Calculated properties

Task: estimate the DFT-r2SCAN result for B on Si's site in beta-Si3N4 (P63/m) (charge -1).
Answer: q_Bader(N) for one atom 3.4 Å from the defect center -2.32 e

Q: What does r²SCAN on r²SCAN+rVV10 geometries give for an N atom (in C6H20HfLaN3O2; bonded to 2 C and Hf; one of 2 alike) of the adsorbed product of the step La-O-H* + Hf(NMe2)4 → La-O-Hf(NMe2)3* + HNMe2 (earlier: LaCp3 binds at O-H and loses Cp as CpH, then H2O replaces the grafted group's Cp with OH, releasing CpH (twice)) on α-cristobalite SiO2(101) with 4.9 single silanols per nm² (coverage 0.61 per nm²) (remark: the product may have lower forms; less sure, as electrons probably drifted into a level that the hole pulls down)?
A: The atoms-in-molecules (AIM) charge on N with the core vacancy present and its charge counted is -1.20 e and the adsorbate Bader electron gain in the core-hole state (overstates charge transfer) is 0.08.

Q: What does DFT-r2SCAN give for Ge on Al's site in wurtzite AlN (P63mc) (charge -1)?
A: The mean QTAIM charge q(N) of 3 atoms 2.0 Å from the centre of the defect is -2.20 e, the q_Bader(N) for one atom 2.7 Å from the defect center is -2.38 e, the mean QTAIM charge q(Al) of 9 atoms 3.1 Å from the centre of the defect is 2.41 e, the mean QTAIM charge q(Al) of 2 atoms 3.2 Å from the centre of the defect is 2.41 e, the q_Bader(Al) for one atom 4.7 Å from the defect center is 2.43 e and the mean QTAIM charge q(N) of 2 atoms 4.8 Å from the centre of the defect is -2.41 e.

Task: estimate the r²SCAN on r²SCAN+rVV10 geometries result for an N atom (bonded to 2 C and Hf, and to Ti of the surface; N-C 1.47 Å, N-Hf 2.16 Å, N-surface Ti 2.29 Å) of intact adsorbed HfCp(NMe2)3 on bare TiN(100) (coverage 0.86 per nm²) (remark: the hole is probably overscreened in this small cell).
Answer: atoms-in-molecules (AIM) charge on N with the core vacancy present and its charge counted -1.21 e and adsorbate Bader electron gain in the core-hole state (overstates charge transfer) 0.66

Task: estimate the r²SCAN on r²SCAN+rVV10 geometries result for an N atom (in NH2; bonded to 2 H, and to 2 Ru of the surface) of reacted NH (turned into NH2 (with H from the slab, on Ru)) on Ru(0001), with a full layer of H in fcc hollows (coverage 0.99 per nm²) (remark: other products may be lower).
Answer: Q_Bader of N (ground state) -1.14 e, atoms-in-molecules (AIM) charge on N with the core vacancy present and its charge counted -1.20 e and adsorbate Bader electron gain in the core-hole state (overstates charge transfer) 0.64

Q: What does DFT-r2SCAN give for the hydrogen–oxygen complex (H_i–O_N) in Si2N2O (Cmc21, No. 36) (charge 0, atom: N with 3 Si at 1.70 to 1.71 Å, 4.1 Å from the defect)?
A: The QTAIM atomic charge of N in the ground state is -2.31 e and the Δq_Bader(N) relative to the pristine bulk is 0.00 e.

Q: What does DFT-r2SCAN give for an N atom (bonded to 5 Ti at 2.10 to 2.20 Å; in the electrode's outer plane) in a stack of metal-insulator-metal stack (amorphous SiO2, TiN(001) electrodes, O excess of 1.7 atoms/nm²) (remark: one small model of the interface)?
A: The topological (Bader) charge of N in the ground state is -1.73 e.

Q: What does r²SCAN on r²SCAN+rVV10 geometries give for an N atom (bonded to 2 C, and to Si and Ti of the surface) of intact adsorbed pyridine on clean (001)-oriented C54 TiSi2 surface (θ = 0.64 nm⁻²) (remark: the thin slab distorts; the surface is metastable, as it has a lower form)?
A: The Q_Bader of N (ground state) is -1.50 e, the atoms-in-molecules (AIM) charge on N with the core vacancy present and its charge counted is -1.34 e and the adsorbate Bader electron gain in the core-hole state (overstates charge transfer) is 0.66.

Task: estimate the r²SCAN on r²SCAN+rVV10 geometries result for an N atom (bonded to 2 C and In; one of 6 alike) of gaseous tris(N,N'-diisopropylformamidinato)indium (In(iPr-fmd)3) (in the isolated-molecule limit).
Answer: Q_Bader of N (ground state) -1.36 e, atoms-in-molecules (AIM) charge on N with the core vacancy present and its charge counted -1.23 e and initial-state ΔBE(N 1s) range across like atoms (max − min) 0.08 eV

Q: What does r²SCAN on r²SCAN+rVV10 geometries give for an N atom (in C7H11HfN; bonded to 2 C and Hf, and to Hf of the surface) of the adsorbed product of the step O-H* + O-Hf(C5H5)(NMe2)2* → (O)2Hf(C5H5)(NMe2)* + HNMe2 (earlier: HfCp(NMe2)3 binds at O-H and loses NMe2 as HNMe2) on hydroxylated m-HfO2(-111) slab with 2.3 singly coordinated and 2.3 bridge-bonded OH groups per nm² of surface (θ = 0.76 nm⁻²) (remark: the product may have lower forms)?
A: The Q_Bader of N (ground state) is -1.28 e, the atoms-in-molecules (AIM) charge on N with the core vacancy present and its charge counted is -1.20 e and the adsorbate Bader electron gain in the core-hole state (overstates charge transfer) is 0.24.

Q: What does r²SCAN on r²SCAN+rVV10 geometries give for an N atom (in C2H6N; bonded to 2 C, and to Si of the surface) of the adsorbed product of the step Si-H* + HfCp(NMe2)3 → Si-NMe2* + HfH(C5H5)(NMe2)2 on silicon (100) surface in the 2×1 reconstruction with one hydrogen atom bonded to each dimer atom (θ = 0.85 nm⁻²) (remark: the product may have lower forms)?
A: The Q_Bader of N (ground state) is -1.56 e, the atoms-in-molecules (AIM) charge on N with the core vacancy present and its charge counted is -1.35 e and the adsorbate Bader electron gain in the core-hole state (overstates charge transfer) is 0.25.

Q: What does r²SCAN on r²SCAN+rVV10 geometries give for an N atom (in C6H16HfN2; bonded to 2 C and Hf; accepting an H bond from O; one of 2 alike) of the adsorbed product of the step O-H* + O-Hf(NEtMe)3* → (O)2Hf(NEtMe)2* + HNEtMe (earlier: Hf(NEtMe)4 binds at O-H and loses NEtMe as HNEtMe) on hydroxylated α-Al2O3(0001) (15.3 bridging OH/nm²) (θ = 0.73 nm⁻²) (remark: the product may have lower forms)?
A: The Q_Bader of N (ground state) is -1.31 e, the atoms-in-molecules (AIM) charge on N with the core vacancy present and its charge counted is -1.21 e and the adsorbate Bader electron gain in the core-hole state (overstates charge transfer) is 0.20.

Q: What does DFT-r2SCAN give for the hydrogen–zinc complex (H_i–Zn_Ga) in wurtzite GaN (P63mc, No. 186) (charge 0, atom: N with 1 H at 1.02 Å and 3 Ga at 1.95 Å, 1.0 Å from the defect)?
A: The QTAIM atomic charge of N in the ground state is -1.45 e and the Δq_Bader(N) relative to the pristine bulk is 0.16 e.

Q: What does r²SCAN on r²SCAN+rVV10 geometries give for an N atom (in N2; bonded to N, and to Co of the surface) of reacted N2O (split into N2 (on Co) and O (on Si)) on bare CoSi2(111), ending in a Si-Co-Si trilayer (coverage 0.91 per nm²) (remark: other products may be lower)?
A: The Q_Bader of N (ground state) is -0.51 e, the atoms-in-molecules (AIM) charge on N with the core vacancy present and its charge counted is -0.80 e and the adsorbate Bader electron gain in the core-hole state (overstates charge transfer) is 0.92.

Task: estimate the r²SCAN (VASP) result for substitutional N on the Si site at the (3,1) single Shockley stacking fault on the (0001) plane in SiC (P63mc, No. 186) (4H polytype, Zhdanov stacking sequence running towards the silicon face, in the +1 charge state).
Answer: nitrogen Bader net charge at the nearest site to the fault plane -0.6 e, distance from N on the site closest to the fault plane to its nearest C neighbor 1.685 Å, off-site shift Δr(N) at the site closest to the fault 0.00 Å, Bader charge of N far from the fault -0.6 e, shortest nearest-neighbour distance d(N–C) at a site remote from the fault 1.679 Å and off-center displacement of N far from the fault 0.01 Å

Q: What does r²SCAN on r²SCAN+rVV10 geometries give for an N atom (bonded to 2 C) of gaseous N,N'-diisopropylacetamidine (HiPr-amd) (isolated molecule)?
A: The Q_Bader of N (ground state) is -1.31 e and the atoms-in-molecules (AIM) charge on N with the core vacancy present and its charge counted is -1.18 e.